Simulation summary

formula	space group	functional	energy of formation [eV/atom]
MoB4	R-3m	r2SCAN+rVV10	-0.2